Computed values

compound & space group & case & theory & mean density of states in a window of roughly ±0.2 eV centred on E_F [states/eV per atom] \\
\hline
SrPt2B2N & I4/mmm & external pressure of 5 GPa & DFT (PBEsol) & 0.258 \\
Sr2IrRhN2 & Pmmm & - & DFT (LDA) & 0.353 \\